Computed values

3C-SiC, Zn_C, charge state +4, Zn relaxed off-center, resembling an interstitial–vacancy pair by HSE06 (partly with r²SCAN force constants) + T-matrix (remark: not checked against measurements; the defect's scattering is probably a little low; a weak resonance can come from the cell's size; from a small supercell, whose images affect the defect strongly) → resonant phonon-scattering frequency 3.3 THz